According to r²SCAN with HSE06 band edges, interstitial B in magnesium aluminium oxide spinel (under the most favourable growth conditions for the dopant, Δμ_B = -0.02 eV relative to the elemental phase) (remark: a lower state may be missing; an unsure finite-size correction; not checked against measurements) has a formation energy in the +3 charge state with the Fermi level at the valence band maximum of -7.04 eV, a formation energy in the -3 charge state with the Fermi level at the valence band maximum of 27.30 eV and a formation energy with the Fermi level at midgap of 3.73 eV. According to RPBE, Ta(110)-supported Ru5 cluster (lowest total energy among the structures sampled, no cluster-surface reaction) (remark: the same calculation in r2SCAN+rVV10 missed its lab check) has an energy per atom to break the cluster up completely into isolated adatoms on the surface of -0.16 eV, an adatom detachment energy (one atom, final state an isolated adatom) of -0.23 eV, an excess energy per atom relative to the bulk metal of -0.27 eV, an E_b/n relative to isolated gas-phase atoms (positive = bound) of 6.25 eV and an energy to split into supported clusters of 3 and 2 atoms of -0.07 eV. At the r²SCAN+rVV10 on rescaled r²SCAN geometries level, a neutral vacant N site in hafnium(III) nitride (HfN) (space group Fm-3m) (referenced to elemental N) (remark: not checked against measurements) shows a formation energy of 3.51 eV. According to PBEsol (partly with r²SCAN force constants) + T-matrix and Boltzmann transport, a Ga substitutional on In in wurtzite indium mononitride (with 1 × 10²⁰ cm⁻³ of charge-neutral defects) (remark: the same calculation in r2SCAN missed its lab check; the host's gap nearly or wholly closes in this functional) has a ⟨τ_ph-def⁻¹⟩ at 0.5 THz of 0.0078 ns⁻¹, a ⟨τ_ph-def⁻¹⟩ at 1 THz of 0.13 ns⁻¹, a ⟨τ_ph-def⁻¹⟩ at 1.5 THz of 0.73 ns⁻¹, a ⟨τ_ph-def⁻¹⟩ at 2 THz of 2.6 ns⁻¹, a ⟨τ_ph-def⁻¹⟩ at 3 THz of 26 ns⁻¹ and a ⟨τ_ph-def⁻¹⟩ at 4 THz of 49 ns⁻¹. According to ωB97M-V without VV10//ωB97X-D3(BJ), gaseous RuI3 (name: ruthenium triiodide) (remark: not checked against measurements) has a mean electronic polarisability at zero frequency of 23.9 Å3. According to r²SCAN+rVV10, a surface Hf atom (bonded to 7 O, and to F of the adsorbate; 3.7 Å below the adsorbate-free surface's top heavy atom) beside intact adsorbed ClF3 on amorphous HfO₂ with 6.7 OH groups/nm² (surface coverage 0.84 nm⁻²) (remark: one small patch, and a learned potential made the glass; at best metastable, as a reacted form is lower) has a minimum Hf–O bond length of 2.07 Å, a longest Hf–O bond length of 2.34 Å and an interatomic distance of the Hf-F bond (substrate to adsorbate) of 2.37 Å. At the scalar-relativistic LDA level, a free pair of neutral titanium and technetium atoms (lowest electronic state found, relative to the separated-atom limit) (remark: not checked against measurements) shows an interaction potential at an internuclear distance of 0.6 Å of 903.7 eV, an interaction potential at an internuclear distance of 0.7 Å of 517.0 eV, an interaction potential at an internuclear distance of 0.8 Å of 289.1 eV, an interaction potential at an internuclear distance of 0.9 Å of 163.4 eV, an interaction potential at an internuclear distance of 1 Å of 92.83 eV and an interaction potential at an internuclear distance of 1.1 Å of 51.50 eV. According to ωB97M-V//PBE0-D3(BJ), the gas-phase reaction SiH3OCH(CH3)2 → CH3C(CH3)O + SiH4 (remark: not checked against measurements) has a molar reaction enthalpy at 298 K of 130.9 kJ mol⁻¹.